Within r²SCAN+rVV10, SnGe$_{7}$Te$_{8}$(11$\bar{2}$0) in R3m, #160 (half a layer of Ge$_{4}$Te$_{4}$ termination above SnGe$_{3}$Te$_{4}$) is found to have a surface energy γ of 0.45 J/m^2.
Within CCSD(T) embedded in RPA+, Si migration by the interstitial mechanism in HfO2 (monoclinic, charge +4) (remark: this method missed its lab check) is found to have an E$_{m}$ in the (1 0 0) plane of 2.62 eV.
V$_{Al}$ in chalcopyrite AgAlTe$_{2}$ (in the growth that favours it most) was studied in r²SCAN+rVV10 with HSE06 band edges, where its formation energy (charge +3, Fermi level at VBM) equals 2.31 eV, its formation energy (charge +2, Fermi level at VBM) equals 2.26 eV, its formation energy (charge +1, Fermi level at VBM) equals 2.31 eV, its formation energy (charge 0, Fermi level at VBM) equals 1.83 eV, its formation energy (charge -1, Fermi level at VBM) equals 2.24 eV and its formation energy (charge -2, Fermi level at VBM) equals 3.12 eV.
NaTmS$_{2}$(10$\bar{1}$1) in R$\bar{3}$m, #166 (half a layer of Na termination above S) was studied in r²SCAN, where its perpendicular relaxation of the outermost sodium atoms away from the slab's central plane equals -0.21 Å.
Within r²SCAN with HSE06 band edges, Al vacancy in InAl3N4 in Cm (site 2a at 0.75 0 0.09) (remark: further charges may be stable) is found to have a triple donor level (3+/2+) above E$_{v}$ of 0.40 eV, a triple donor level (3+/2+) below E$_{c}$ of 3.10 eV, a transition level (2+/0) above E$_{v}$ of 0.68 eV, a transition level (2+/0) below E$_{c}$ of 2.82 eV, an acceptor level (0/−) above E$_{v}$ of 1.33 eV and an acceptor level (0/−) below E$_{c}$ of 2.17 eV.
Within r²SCAN with HSE06 band edges, Li$_{Ca}$ in CaAl$_{4}$S$_{7}$ in Pmn2$_{1}$, #31 is found to have a zero-phonon energy for electron capture at a centre of charge 0 of 3.27 eV, an E$_{rel}$ (e⁻ capture at q = 0) of 0.59 eV, a mean phonon energy of the q → q − 1 electron-capture transition with q = 0 of 46 meV, a lower limit of the Huang-Rhys parameter for electron capture at q = 0 of 12.7, a classical barrier for electron capture by multiphonon emission at a center of charge 0 of 3.03 eV and a peak emission energy E$_{em}$ for electron capture at charge 0 (if radiative) of 2.68 eV.
SnMo$_{6}$Se$_{8}$(01$\bar{1}$2) in R$\bar{3}$, #148 (Se termination above half a layer of Se and Mo) was studied in r²SCAN, where its perpendicular relaxation of the outermost selenium atoms away from the slab's central plane equals 0.10 Å.
Within r²SCAN+rVV10, hole self-trapping in α-SnS in Pnma, #62 (remark: no self-trapped carrier was found) is found to have an E$_{trap}$ of 0.00 eV.
B vacancy in CuBS2 in I-42d (in the growth that favours it most) was studied in r²SCAN with HSE06 band edges, where its E$_{form}$ (E$_{F}$ at midgap) equals 1.38 eV.
Within r²SCAN, the (100) surface of Sc2MgGa2 in P4/mbm (ending in half a plane of Mg over Ga) is found to have a workfunction of 3.87 eV.
wurtz-stannite Cu$_{2}$MgSiSe$_{4}$(010) (2 Se termination above 2 Cu, from the bulk band edges) was studied in r²SCAN, where its E$_{vac}$ − E$_{CBM}$ equals 3.70 eV.
Within HSE, ZnNiPdF$_{6}$(10$\bar{1}$0) in P$\bar{3}$1c, #163 (ZnF$_{2}$ (out of ZnNiF$_{4}$) termination above NiF$_{2}$ (out of ZnNiF$_{4}$) and Pd$_{2}$F$_{4}$, from the bulk band edges) is found to have an E$_{vac}$ − E$_{CBM}$ of 3.78 eV.